First-principles data

According to WC, Pb3In4O9 (R32) has a calculated VBM–CBM gap of 1.8 eV. At the GGA-PBEsol level, Li4SiGeS6 (Cm) shows a calculated VBM–CBM gap of 1.3 eV.